First-principles data

crystal	symmetry	case	method	remark	result
4H-carborundum	-	Vac_Si-mediated Ge_Si diffusion, path: the lowest for long-range travel within one plane, charge -2	PBEsol	a rival form or path lies close; the pair may not be bound; the supercell may bias an open shell's anisotropy; not checked against measurements	dE_m/dε for in-plane biaxial strain, (001) plane (ε > 0 in tension) 62 meV/%; min. dE_m/dε over orientations (uniaxial stress ∥ [100], tensile ε > 0) -60 meV/%; max. dE_m/dε over orientations (uniaxial stress ∥ [100], tensile ε > 0) 172 meV/%
polar orthorhombic hafnium dioxide	Pca21, no. 29	migration of the titanium interstitial, path: the lowest for long-range travel along one line, charge +2	HSE06	depends on the cell's size; a change of spin could lower the barrier; the supercell may bias an open shell's anisotropy; not checked against measurements	dE_m/dε for in-plane biaxial strain, (001) plane (ε > 0 in tension) -22 meV/%; strain coefficient of the migration energy under uniaxial tension along [100] -8 meV/%